Calculated properties

Task: estimate the DFT-r2SCAN result for a (001)-oriented surface of La5Sn3O in I4/mcm, #140 (terminated by 2 La over SnO).
Answer: WF 2.61 eV

Task: estimate the DFT-r2SCAN result for a (100)-oriented surface of germanium (terminated by Ge over Ge, from the bulk band edges).
Answer: ionization potential 4.58 eV
Experiment gives Ge (Fd-3m) an ionisation energy of 4.8 eV (300 K, photoelectric threshold).